DFT results

In3AlAs4 [Amm2] | DFT (r2SCAN) | volume per atom: 27.0 A^3/atom
Pb₈Se₃Te₅ [Pmm2, #25], neutral Se monovacancy (V_Se) (site 3 of 3), 32 atoms per supercell, pure elements as reference | DFT (r2SCAN) | formation enthalpy: 2.63 eV